First-principles data

Task: estimate the PBEsol+D3(BJ) result for Bi₂O₂Se (space group I4/mmm).
Answer: lowest optical phonon at the zone centre (negative if imaginary) 77.47 cm⁻¹